| Compound | System | Theory | Bader charge of the reacting Si atom at the transition state [e] | Bader charge of the reacting O atom at the transition state [e] | Bader charge of the reacting N atom at the transition state [e] | Bader charge of the reacting H atom at the transition state [e] |
|---|---|---|---|---|---|---|
| OCH<sub>3</sub>-terminated α-cristobalite SiO<sub>2</sub>(101) (4.9 OCH<sub>3</sub>/nm²) | reaction OMe* + aniline → NHPh* + MeOH, 1.63 nm² supercell | r²SCAN+rVV10 | 3.32 | -1.27 | -1.47 | 0.55 |